We ran r2SCAN on scheelite-type KTcO4(001) (top layer 2 O, then KTc) and found that its tensile surface stress τ averaged over in-plane directions is 0.3 N/m.
When monoclinic strontium molybdenum oxide Sr4MoO6(11-1) (C2/c, No. 15) (top layer Sr2O2, then Sr) is calculated with r²SCAN+U, the tensile surface stress τ averaged over in-plane directions is -0.2 N/m.
We ran r²SCAN+rVV10 on orthorhombic barium aluminum arsenide Ba3Al2As4(011) (Pnma, No. 62) (top layer Ba, then As) and found that its tensile surface stress τ averaged over in-plane directions is 0.3 N/m.
When orthorhombic Y-Ga compound YGa(001) (Cmcm, No. 63) (top layer YGa, then YGa) is calculated with r2SCAN, the tensile surface stress τ averaged over in-plane directions is 1.0 N/m.